Calculated properties

formula; space group; system; theory; work function [eV]; experiment
Li2Mg (100) surface; Cmcm; thickness t = 4.9 Å; PBE+D3(BJ); 2.9; -
rock salt TiN (001) surface; Fm-3m; thickness t = 8.5 Å; revPBE; 2.6; TiN (Fm-3m): work function 3.75 eV
ordered Ga0.5Al0.5; -; slab model of the (10-10) surface, approx. thickness: 8 Å, orientation: {211} (parent cubic basis), substitution: In for outermost Al; GGA-PBEsol; 4.0; -
FeB-type TiSi (001) surface; Pnma; thickness t = 5.0 Å; PBE+D2; 4.3; -
ordered Nb0.5Ta0.5SSe; -; isolated sheet; GGA-PBE; 5.7; -
RuCuAl4 (100) surface; I422; thickness t = 5.9 Å; r2SCAN meta-GGA; 4.4; -
ordered In0.2Ga0.8 (100) surface; P4/nbm; thickness t = 5.7 Å; GGA-PBEsol; 4.3; -
WMo; Cmmm; (100) surface, 11.1 Å film; GGA-PBE; 4.0; -
PtAu (11-20) surface; P-6m2; thickness t = 8.3 Å; GGA-PBE; 5.1; -
HfTaN2 (11-20) surface; P-6m2; thickness t = 7.5 Å; r2SCAN meta-GGA; 4.2; -
HfVNiSi2 (100) surface; I-4m2; thickness t = 5.6 Å; GGA-PBEsol; 4.3; -
CoFe (11-20) surface; R-3m; thickness t = 7.6 Å; GGA-PBE; 4.1; -